With r²SCAN, we obtain for AuAg$_{12}$Sn$_{3}$ (Amm2, no. 38) a cell parameter a of 4.814 angstrom, a unit-cell edge length b of 11.94 angstrom and a lattice parameter c of 10.25 angstrom.
With SOGGA, we obtain for a neutral vacancy on the titanium sublattice (V$_{\mathrm{Ti}}$) in TiPbO$_{4}$ (I4$_{1}$md, no. 109) (24-atom supercell) (remark: doubtful) a computed largest spacing between adjacent energy levels near the Fermi level of 0.320 eV.
With r²SCAN, we obtain for a (0001)-oriented surface of CoNi$_{2}$Al$_{4}$ (R-3m, no. 166) (12.9 Å slab) an electron work function of 4.36 eV.
With r2SCAN+D3(BJ), we obtain for ScCl$_{2}$Br (C2/m, no. 12) a bulk modulus B of 17 GPa.
With HSEsol, we obtain for a (1 0 1)-oriented surface of Ruddlesden-Popper Sr$_{3}$Fe$_{2}$O$_{6}$ (7.5 Å slab) (remark: not the ground state) a highest spin moment of any atom of 3.975 Bohr magnetons.
With GGA-PBEsol, we obtain for a (11-20)-oriented surface of AuCu (R-3m, no. 166) (12.7 Å slab) a surface energy σ of 1.40 J m-2.
Calculations on a substitutional iron impurity at the cobalt site (Fe$_{\mathrm{Co}}$) (next to 6 Al, 2 Co and 4 Ta) in Ta$_{2}$Co$_{3}$Al$_{3}$ (P-4m2, no. 115) (1 out of 12) with N12 (remark: doubtful) yield a DOS near E$_{F}$ (about ±0.4 eV) of 1.031 states/eV per atom, a spin polarization around the Fermi energy of -0.63 %, a total spin moment m$_{s}$ of the cell of 1.862 Bohr magnetons and a highest spin moment of any atom of 1.525 Bohr magnetons.
With SevenNet-0 (machine-learned potential), we obtain for a neutral La vacancy (site 2 of 2) in La3GeSe2 (Immm) (30-atom cell, from the pure elements) an energy of formation of 3.01 eV.
Calculations on Hf$_{2}$MoO$_{6}$ (C2/m, no. 12) with GGA-PBEsol yield a computed bandgap of 0.00 eV.
With HSE, we obtain for the (010) surface of TiCu2 (Cmcm) (6.8 Å film) an electron work function of 4.45 eV.
Calculations on TiRuFeGe (F-43m, no. 216) with DFT-LDA (remark: doubtful: it includes the strain energy of another functional's geometry) yield an E$_{f}$ of -0.64 eV/atom.
With PBEsol+DMFT, we obtain for Mo$_{3}$IrPt$_{2}$ (P2/m, no. 10) a largest paramagnetic-state d-shell local moment at long times of 0.097 Bohr magnetons, a largest instantaneous d-electron local moment of 1.765 Bohr magnetons and a QP mass enhancement of 1.085.
Calculations on YCuW2O8 (P-1) with HSE yield a computed bandgap of 2.12 eV.
Calculations on the (110) surface of Pt5Ge2 (C2/c) (9.9 Å film) with HSE yield a DOS near E$_{F}$ (about ±0.2 eV) of 0.389 states/eV per atom.
Calculations on a substitutional tin impurity at the aluminum site (Sn$_{\mathrm{Al}}$) (6-fold site) in La$_{3}$NiAl$_{5}$ (P-62m, no. 189) (6.67% Sn doping) with r²SCAN yield a DOS near E$_{F}$ (about ±0.4 eV) of 0.588 states/eV per atom.
With OFR2, we obtain for a substitutional chromium impurity at the vanadium site (Cr$_{\mathrm{V}}$) (site 4 of 4) in V$_{15}$Ru (Pm-3m, no. 221) (1 out of 30) a DOS near E$_{F}$ (about ±0.4 eV) of 1.425 states/eV per atom.